Calculated properties

At the rMS-RPBEl level, a neutral silver vacancy (VAg) (site 1 of 2) in Ag₃SiTe₄ [#31] (32-atom cell) shows an electronic DOS in a window of about ±0.4 eV centered on the Fermi energy of 0.561 states/eV per atom.

At the PBEsol level, the Ta₂NbWC₄ (110) surface [#99] (11.1 Å film) shows a surface energy γ of 1.7 J/m^2.

At the PBEsol level, TaMoN [#129] shows an electronic DOS in a window of about ±0.4 eV centered on the Fermi energy of 0.274 states/eV per atom.

According to r2SCAN+rVV10, a neutral phosphorus self-interstitial (Pᵢ) in Y₂RuNi₃P₄ [#115] (30-atom cell, from the pure elements) (remark: doubtful: it includes the strain energy of another functional's geometry) has a ΔE_f of 3.0 eV.

According to LAK, the (100) surface of Ge2STe [P21/m] (5.8 Å film) (remark: doubtful: it includes the strain energy of another functional's geometry) has a surface energy γ of 0.1 J/m^2.

At the r2SCAN level, W₄Ru₃Co [#69] shows an electronic DOS in a window of about ±0.4 eV centered on the Fermi energy of 0.847 states/eV per atom.

At the PET-OMat-S (machine-learned potential) level, FeGa₄In [#140] shows a formation energy from the elements of 0.0 eV per atom.

At the HSE06 level, the (11-20) surface of Co4PtNi [P6/mmm] (6.0 Å film) (remark: doubtful: it includes the strain energy of another functional's geometry) shows a surface energy γ of 1.7 J/m^2.

At the PBEsol level, the Ti₂NbCo₃ (001) surface [#74] (11.7 Å film) shows a work function of 4.3 eV.

At the PBEsol level, Pb₈Sn₂Se₅Te₅ [#1] shows a unit-cell parameter a of 4.412 Å, a cell length b of 7.644 Å and a c of 18.20 Å.

At the HSE06 level, Fe₃Ni [#166] shows a net magnetic moment μ of 2.4 μB/atom.

At the r2SCAN level, nitrogen replacing oxygen (NO) (3-fold site) in orthorhombic SrCuO₂ (1 in 16) shows a unit-cell parameter a of 3.614 Å, a cell length b of 16.17 Å, a c of 3.901 Å, an average bond length at the dopant site (3 nearest neighbors) of 1.891 Å and a lattice volume change on a per-atom basis of -0.015 %.

At the vdW-DF2 level, Ni₂Cu [#141] shows an electronic DOS in a window of about ±0.4 eV centered on the Fermi energy of 1.323 states/eV per atom, an electron spin polarization in an energy window around E_F of -42.96 % and a maximum local spin moment of 0.432 Bohr magnetons.

At the HSE06+D3(BJ) level, arsenic replacing tellurium (AsTe) (site 1 of 2) in Hf₄SnSe₈Te₂ [#156] (1 in 6) shows an energy of substitution of 1.2 eV.

At the HISS level, La4GePTe2 [P2/m] shows an electronic DOS in a window of about ±0.4 eV centered on the Fermi energy of 0.264 states/eV per atom.

At the B3LYP level, chalcopyrite CdSnAs₂ (remark: doubtful) shows a calculated largest E_g near the Fermi energy of 0.274 eV and a calculated occupied-unoccupied gap of 0.274 eV. Experimentally, it has a band gap of 0.26 eV (chalcopyrite).